| Compound | Space group | System | Theory | Remark | Result |
|---|---|---|---|---|---|
| tetragonal Mg4ScZn5 | P4/mmm | - | DFT (LDA) | doubtful | electronic density of states near the Fermi level (within about 0.2 eV) 0.410 states/eV per atom |
| CrIr5 | - | (10-10) thin film, ~12 Å slab cut parallel to {11-20} of the hexagonal parent structure, with Ni occupying the outermost Ir sites | DFT-PBEsol | - | electronic density of states near the Fermi level (within about 0.2 eV) 1.114 states/eV per atom; electron spin polarization in an energy window around E_F -1.57 %; maximum site-projected spin moment 1.067 μ_B |
| tetragonal YSc4 | I4/m | (110) surface plane, 15.5 Å thick film | DFT-PBEsol | - | electronic density of states near the Fermi level (within about 0.2 eV) 1.854 states/eV per atom |
| tetragonal SrCo2Sb2 | I4/mmm | (101) surface plane, 4.0 Å thick film | DFT-HSE06 | - | electronic density of states near the Fermi level (within about 0.2 eV) 0.108 states/eV per atom; electron spin polarization in an energy window around E_F 96.59 %; maximum site-projected spin moment 2.047 μ_B |
| tetragonal CaZn2GaSi | I-4m2 | - | DFT-PBEsol | - | electronic density of states near the Fermi level (within about 0.2 eV) 0.230 states/eV per atom |
| tetragonal Sr2Pd4P3 | I-4m2 | (100) surface plane, 4.2 Å thick film | DFT-HSE06 | - | electronic density of states near the Fermi level (within about 0.2 eV) 0.324 states/eV per atom |
| IrNiO4 | - | (001) thin film, ca. 10 Å thick, in the ordered crystal's own setting, outermost O sites occupied by S | DFT-PBEsol | - | electronic density of states near the Fermi level (within about 0.2 eV) 0.658 states/eV per atom |
| CsCl-type LaAg | Pm-3m | (110) surface plane, 15.9 Å thick film | WC | - | electronic density of states near the Fermi level (within about 0.2 eV) 1.177 states/eV per atom |
| rhombohedral BaRh2In | R-3m | (11-20) surface plane, 6.9 Å thick film | vdW-DF-C09 | - | electronic density of states near the Fermi level (within about 0.2 eV) 0.710 states/eV per atom |
| monoclinic NiAu2 | C2/m | (001) surface plane, 6.7 Å thick film | DFT-HSE06 | - | electronic density of states near the Fermi level (within about 0.2 eV) 0.241 states/eV per atom; electron spin polarization in an energy window around E_F -8.95 %; maximum site-projected spin moment 1.002 μ_B |
| orthorhombic ZrIr6Al5 | Cmmm | (010) surface plane, 6.3 Å thick film | DFT-PBEsol | - | electronic density of states near the Fermi level (within about 0.2 eV) 0.779 states/eV per atom |
| tetragonal Nb5Mo4Cu | P4/mmm | - | r2SCAN+SOC | - | electronic density of states near the Fermi level (within about 0.2 eV) 0.724 states/eV per atom |
| orthorhombic MoPt2 | Immm | (100) surface plane, 5.5 Å thick film | DFT-PBEsol | - | electronic density of states near the Fermi level (within about 0.2 eV) 0.555 states/eV per atom |
| tetragonal Sc3Zr | P4/mmm | - | DFT-HSE06 | - | electronic density of states near the Fermi level (within about 0.2 eV) 1.081 states/eV per atom; mean carrier speed at the Fermi energy 2.844 10⁵ m/s |
| cubic Li2MgIn | Fm-3m | (110) surface plane, 11.7 Å thick film | r2SCAN+SOC | doubtful | electronic density of states near the Fermi level (within about 0.2 eV) 0.338 states/eV per atom |
| hexagonal TiPdAl | P6_3/mmc | (10-10) surface plane, 7.7 Å thick film | DFT-PBEsol | - | electronic density of states near the Fermi level (within about 0.2 eV) 1.048 states/eV per atom |